Simulation summary

Q: What does rVV10 give for C12H10Cl2HgN2O4 (P-1) (at 2 GPa)?
A: The calculated smallest direct gap is 1.797 eV.

Q: What does PBEsol+DMFT give for SrRu2Ga2 (I4/mmm)?
A: The largest lasting moment of a d shell in the paramagnet is 0.308 μB, the largest instantaneous moment of a d shell is 1.525 μB and the mass enhancement of the quasiparticles is 1.343.